Calculated properties

CH3CCH on the Sc/Si-terminated ScSi(010) surface (c < a < b setting) was studied in optB88-vdW//rev-vdW-DF2 (remark: the same calculation in rev-vdW-DF2 missed its lab check on binding energies), where its harmonic free energy of adsorption at 10 Pa (200 °C) equals -0.50 eV, its harmonic free energy of adsorption at 10 Pa (300 °C) equals -0.23 eV and its harmonic free energy of adsorption at 10 Pa (400 °C) equals 0.04 eV.

the gas-phase dissociative ionization e⁻ + ZnMe(O2CH) → ZnMe + O2CH⁺ (rearranged) + 2 e⁻ was studied in r2SCAN-D4//ωB97X-D3(BJ) (remark: not checked against measurements), where its thermochemical threshold energy at 0 K equals 12.12 eV.

Within HSE06-D3(BJ)//r2SCAN+rVV10, an inhibitor layer of butanoic acid (bound by nPrCOOH + OH* → C4H7O2* + H2O) on amorphous HfO2 surface with an OH density of 6.7 nm⁻² (1.19 nm² of surface per supercell) (remark: r2SCAN+rVV10 missed its lab check on layers' densities and losses; one patch of a glass that a learned potential made) is found to have a saturation coverage (until sites run out or further molecules gain over 1.0 eV less than the first) of 5.0 molecules per nm².

Within CCSD(T)//PBE0-D3(BJ), the gas-phase reaction Ga(NEtMe) → Ga(NHMe) + C2H4 (remark: not checked against measurements) is found to have a reaction enthalpy at 298 K of 79.2 kJ/mol.

an excess Ru atom in non-crystalline Y2Si2O7 (for q = +1, averaged over cells with only the lowest-energy site of each counted) was studied in r²SCAN (remark: this method missed its lab check; a learned potential made the glass), where its distance from Ru to its nearest atom equals 2.04 Å.

Within PBE0-D3(BJ)//ωB97X-D3(BJ), gaseous MoCpMe(CO)3 (name: tricarbonyl(cyclopentadienyl)(methyl)molybdenum) (remark: not checked against measurements) is found to have a vertical ionization energy of 7.75 eV, an adiabatic ionization energy of 7.42 eV, an adiabatic electron affinity (the anion is rearranged) of 0.96 eV and an anion vertical detachment energy (the anion is rearranged) of 2.64 eV.

Within r2SCAN-D4//ωB97X-D3(BJ), the gas-phase ion-pair formation e⁻ + GeCp(OH) → Ge(OH)⁺ + Cp⁻ + e⁻ (remark: not checked against measurements) is found to have a thermochemical threshold energy at 0 K of 8.04 eV.

The F–vacancy complex in Mo [Im-3m] (F coordinated by 5 Mo, vacancy formation energy included, F referenced to gas-phase F2) was studied in RPBE on rescaled r2SCAN geometries (remark: not checked against measurements), where its solution energy (without zero-point energy) equals 1.42 eV and its solution energy (with zero-point energy from r2SCAN) equals 1.44 eV.

Within DD-PBE0, Cl on O's site in amorphous InGaZnO4 (at an O site originally bonded to Zn at 1.91 Å, In at 2.16 Å, In at 2.16 Å, In at 2.29 Å, Fermi level at the conduction band minimum, against ½Cl2 and ½O2) (remark: a learned potential made the glass; not checked against measurements; one site in one model) is found to have a formation energy (charge +1) of 3.07 eV and a formation energy (charge -1) of 4.06 eV.

Within ωB97M(2) with measured sublimation enthalpies and rev-vdW-DF2's formation energy of the solid, the reaction Ir(acac)(CO)2(g) + Al(CH3)3(g) → IrAl(s) + CH3C(O)CHCCH2(g) + 2/3 CH3CCH(g) + 3 CO(g) + 11/3 H2(g) (acac: acetylacetonate) (remark: the same calculation in ωB97M-V missed its lab check) is found to have a reaction enthalpy at 298 K of 4.56 eV.

SiC [P6_3mc] (4H polytype, under negative hydrostatic pressure) was studied in PBEsol, where its hydrostatic tensile stress (at 12% mean linear strain) equals 37.6 GPa, its hydrostatic tensile stress (at 14% mean linear strain) equals 38.7 GPa, its hydrostatic tensile stress (at 16% mean linear strain) equals 38.9 GPa, its hydrostatic tensile stress (at 18% mean linear strain) equals 38.6 GPa and its hydrostatic tensile stress (at 20% mean linear strain) equals 37.8 GPa.

Within rev-vdW-DF2//r2SCAN+rVV10, a neutral C atom on N's site in H-covered 2×2 GaN(0001) with adsorbed N adatoms (slab model with a 1.05 nm² lateral cell) (remark: r2SCAN+rVV10 missed its lab check; includes a rearrangement of the surface; the polar slab has an unscreened field) is found to have a segregation energy from the sixth atomic layer to an adatom's place (negative if favourable) of -0.61 eV.

Within r²SCAN, the Ge-H pair (Ge_Si–H_i) in diamond cubic Si [Fd-3m] (charge -1, C3v symmetry, local vibrational mode: the highest of 2, mainly a stretch of Si-H) is found to have a share of the mode's kinetic energy (on the defect's H) of 0.98 and an angle of the motion from a ⟨111⟩ direction (for the defect's H) of 0 degrees.

Within HSE06-D3(BJ)//r2SCAN+rVV10, the reaction Ge-H* + Hf(NMe2)4 → Ge-NMe2* + HfH(NMe2)3 (ligand's swap with surface hydrogen) on Ge(100)-2×1 with both atoms of every dimer capped by a single H (slab model with a 1.28 nm² lateral cell) (remark: not checked against measurements; a lower path may exist) is found to have an activation barrier (from the adsorbed state) of 0.94 eV, a transition-state energy (relative to the separated reactants) of 0.10 eV, a reverse barrier (from the adsorbed products) of 0.19 eV and an overall barrier (largest rise from any state to a later one, desorption included) of 1.68 eV.

F hopping between interstitial positions in TiN [Fm-3m] (HF and H2 partial pressures of 1 bar each, dilute-solution approximation, compound formation neglected) was studied in r2SCAN+rVV10 + harmonic transition-state theory on rescaled r2SCAN geometries and vibrations (remark: not checked against measurements), where its log10 of the permeability in atoms/(m s) (100 °C) equals -66.8, its log10 of the permeability in atoms/(m s) (400 °C) equals -29.1 and its log10 of the permeability in atoms/(m s) (800 °C) equals -11.5.

Within r2SCAN ΔSCF, O-site Br in quartz (SiO2) [P3_221] (charge +1, atom: O with 2 Si at 1.58 to 1.65 Å, 3.2 Å from the defect) (remark: such values missed their lab check) is found to have a core-level O 1s binding-energy shift (relative to the perfect crystal) of 1.35 eV, an initial-state part of the O 1s shift (relative to the perfect crystal) of 1.49 eV and a final-state (screening) part of the O 1s shift (relative to the perfect crystal) of -0.14 eV.

A Hf atom (in Br3Hf; bonded to 3 Br, and to 2 N of the surface) of reacted HfBr4 (split into Br3Hf (on N) and Br (on Si)) on amorphous Si3N4 with 4.3 NH2 and 4.3 NH per nm² (coverage 0.86 per nm²) was studied in HSE06 ΔSCF on r2SCAN+rVV10 geometries (remark: its lab check passed, but had no case like this; one small patch, and a learned potential made the glass; the surface is metastable, as it has a lower form; its calibration, in a metal, may not carry over; other products may be lower; less sure, as electrons probably drifted into a level that the hole pulls down; less sure for a transition metal in a compound), where its core-level Hf 4f7/2 binding energy (from the vacuum level of the adsorbate-free surface, calibrated to one measured line) equals 21.02 eV.

Within RPBE//rev-vdW-DF2, the reaction Al(C2H5)* → Al* + C2H5* on Al-terminated γ-TiAl(110) (remark: this method puts whole depositions too far uphill) is found to have a reaction energy (each species adsorbed separately) of 1.11 eV.

Within RPBE, a single Ir adatom at a B step (with a triangular microfacet), with Ru in every second site of its edge, of Ir(111) (remark: the same calculation in r2SCAN+rVV10 missed its lab check on metal adatoms; the added element's arrangement is assumed) is found to have an adsorption energy at the step's foot, from the free atom (negative if bound) of -5.727 eV.

O-site C in ordered Hf0.5Zr0.5O2 [Pc] (polar orthorhombic phase, Hf and Zr in alternate (001) planes, charge +3, spin 1/2, on the O site with 2 Hf and 2 Zr at a mean 2.19 Å, about C1 symmetry, nucleus: Zr with 6 O at 2.06 to 2.19 Å and 1 C at 2.32 Å, 2.32 Å from the atom with the most spin) was studied in PBEsol on HSE06 geometries, where its quadrupole coupling eQVzz/h of ⁹¹Zr equals 17.6 MHz and its net spin on the atom (in its Voronoi cell) equals 0.085 electrons.

Within LAK ΔSCF on r2SCAN geometries, an In atom (neighbours O at 2.12, 2.12, 2.12, 2.18, 2.28 and 2.62 Å; nearest metal Zn at 3.24 Å) in amorphous In-Zn oxide (In:Zn = 1:1) (defect-free, quenched sample 3) (remark: not checked against measurements; a learned potential made the glass) is found to have a core-level In 3d binding-energy shift (relative to its element's mean in the defect-free film) of 0.39 eV.

missing O atom near the interface of a Si4O5N2 film on Si(001) (0.3 Å into the amorphous Si4O5N2 from interface 1, total charge 0, reaction: Si-Si + H2 → Si-H + H-Si) was studied in HISS (remark: one path at one site in one model; not checked against measurements), where its forward barrier equals 1.50 eV, its reverse barrier equals 2.54 eV and its reaction energy (final less initial state) equals -1.05 eV.

Within HSEsol, a Ca vacancy in cubic CaF2 (energetically preferred configuration in each charge state) (remark: not checked against measurements) is found to have a relaxation volume (charge -2, Fermi level at the valence band top) of 17.2 Å³, a relaxation volume (charge -2, Fermi level at the conduction band bottom) of -4.9 Å³, a slope of the formation energy with tensile biaxial strain in the (001) plane (charge -2, Fermi level at the valence band top) of -141 meV/% and a slope of the formation energy with tensile strain under uniaxial stress along [110] (charge -2, Fermi level at the valence band top) of -38 meV/%.

substitutional S on Ti sites at the (113) twin boundary in C54 TiSi2 (coverage of 2.79 solute atoms per nm², with c the longest axis and a the shortest) was studied in r2SCAN + Landauer transport (remark: this method missed its lab check on pure metals' clean boundaries; may not be converged), where its specific resistance added to the clean boundary's equals 1.17 fΩ m², its specific resistance equals 2.84 fΩ m², its mean electron reflection probability equals 63.0 % and its Landauer conductance per area equals 0.2219 ×10¹⁵ S/m².

Within HSE06 on r2SCAN geometries, a Ga atom (bonded to 4 O; 3.26 Å from the defect) at an O vacancy holding two H (charge 0; as two H on metals; the missing O was bonded to 1 Ga and 2 Zn; nearest metals Zn at 1.8 Å, Zn at 1.9 Å, Ga at 2.4 Å, Zn at 3.3 Å and Ga at 3.3 Å) in amorphous phase of In-Ga-Zn-O with 1:1:4 cation stoichiometry (remark: such values missed their lab check; a learned potential made the glass) is found to have a quadrupole coupling C_Q of ⁷¹Ga of -8.8 MHz.

Within r2SCAN on r2SCAN+rVV10 geometries, an O atom (bonded to H and S) of intact adsorbed MeSO3H on bare Ru(0001) surface (surface coverage 0.99 nm⁻²) (remark: at best metastable, as a reacted form is lower) is found to have a Bader charge of O (ground state) of -1.30 e, a Bader charge of O (with the core hole, counting its charge) of -0.82 e and an adsorbate's gain of Bader electrons with the core hole (which overstates the charge transfer) of 0.64.

Within r2SCAN+rVV10, an N atom (bonded to H, and to 2 Al and Ni of the surface) of intact adsorbed NH on NiAl(110) (clean surface) (surface coverage 1.08 nm⁻²) is found to have a bond length N-H of 1.01 Å, a bond length N-Al (to the surface) of 1.88 Å, a bond length N-Ni (to the surface) of 1.96 Å and a height above the adsorbate-free surface's top heavy atom of 1.1 Å.

Within optB88-vdW//rev-vdW-DF2, breakdown of CH3NH2 already adsorbed on Al/Sc-terminated Al3Sc(111) into CH3* and NH2* (remark: the same calculation in rev-vdW-DF2 missed its lab check) is found to have an activation barrier from the adsorbed reactant of 1.81 eV and an energy of the transition state relative to the gas-phase reactant of 0.62 eV.

the gas-phase dissociative electron attachment e⁻ + aniline → C6H6N⁻ (SMILES [NH]c1ccccc1) + H was studied in ωB97M-V//ωB97X-D3(BJ) (remark: not checked against measurements), where its thermochemical threshold energy at 0 K equals 2.33 eV.

Within r2SCAN+rVV10, the reaction Al* + 3 F* + 3 Ga(NMe2)3(g) → Al(NMe2)3(g) + 3 GaF(NMe2)2(g) at the added Al atom (originally bonded to 5 F) on AlF3/α-AlF3(01-12) with one AlF3 unit added (periodic surface cell, 1.92 nm² in area) (remark: this method missed its lab check on which materials etch) is found to have an overall reaction energy per atom removed of 4.48 eV.

Within PBE0-D3(BJ), gaseous Ti(NHtBu)(OMe)3 is found to have a dipole moment of 0.41 D, a HOMO energy of -6.49 eV, a computed HOMO-LUMO gap of 5.82 eV, a zero-point energy of 689.2 kJ/mol, a standard entropy at 298 K of 595 J/(mol K) and a harmonic wavenumber of the strongest infrared band of 1198 cm-1.

the second transition state in the aqueous cleavage of the Ga-N bond of Ga(OH)2(H2O)-NHGa(OH)2(H2O) (a cluster model of GaN) by HO2⁻ (keeping its O-O bond) (3 further explicit waters, etchant at 1 mol/L, a path on which the metal first binds the new group; at this point: Ga-N breaks) was studied in ωB97M-V/SMD//B3LYP-D4, where its Ga-N Wiberg bond order (bond to the leaving group) equals 0.11, its intrinsic atomic orbital charge on the central Ga equals 1.32 e and its intrinsic atomic orbital charge on the leaving N equals -1.00 e.